[SevenNet-l3i5 (machine-learned potential)] Au (gold) [Im-3m, no. 229], Cu on a lattice site, site fraction 1/32: substitution energy = -0.01 eV